Simulation summary

When a Re substitutional on Si (ReSi) in beta-silicon nitride (space group No. 176) (charge +1, spin 1, about Cs symmetry, nucleus: Si with 4 N at 1.73 to 1.76 Å, 3.25 Å from the atom with the most spin, mean of 2 alike) is calculated with r²SCAN on HSE06 geometries (remark: the isotropic part lacks core polarization), the ²⁹Si isotropic hyperfine coupling constant is -16.3 MHz and the anisotropic part b of the silicon-29 hyperfine interaction (where A∥ = a + 2b) is -1.36 MHz. When an O atom (bonded to 2 Si at 1.62 to 1.63 Å with an angle of 146°; 4.3 Å from the defect's centre; 3.6 Å into the amorphous SiO2 from the interface) at an O vacancy (charge +2; 6.2 Å into the amorphous SiO2 from the interface) in a stack of interface model of monoclinic HfO2(001) on a-SiO2 is calculated with HSE06 ΔSCF (remark: atoms' shifts narrowly missed their lab check; one small model of the interface; includes a wider rearrangement of the stack; atoms move off their sites; not converged with the cell's size), the defect-induced shift in the O 1s binding energy of the same atom is 0.68 eV.